Computed values

r2SCAN run on orthorhombic WGd₂O₆ in P2₁2₁2₁ finished: lowest optical vibration at Γ = 62 cm⁻¹
r2SCAN run on rhombohedral YGd₃O₆ in R-3 finished: lowest optical vibration at Γ = 77 cm⁻¹
r²SCAN+U run on triclinic NiAsO₃ in P1 finished: lowest optical vibration at Γ = 137 cm⁻¹
r²SCAN+rVV10 run on monoclinic tritin tetraoxide (Sn₃O₄) in P2₁/c finished: lowest optical vibration at Γ = 77 cm⁻¹, highest vibration at Γ, with the longitudinal shift = 722 cm⁻¹, static permittivity across the layers = 10.65
r²SCAN+U run on orthorhombic V₂Ca₃O₇ in Cmc2₁ finished: lowest optical vibration at Γ = 113 cm⁻¹
r²SCAN+rVV10 run on dehydroxylated pyrophyllite (Al₂Si₄O₁₁) finished: lowest optical vibration at Γ = 79 cm⁻¹, highest vibration at Γ, with the longitudinal shift = 1253 cm⁻¹, static permittivity across the layers = 4.58
r2SCAN run on orthorhombic FeBi₃O₆ in Cmc2₁ finished: lowest optical vibration at Γ = -93 cm⁻¹
r2SCAN run on hexagonal Al₃Hf₅C in P6₃/mcm finished: lowest optical vibration at Γ = -23 cm⁻¹, highest vibration at Γ, without the longitudinal shift = 676 cm⁻¹
r2SCAN run on NdVO3 in Pnma finished: lowest optical vibration at Γ = 91 cm⁻¹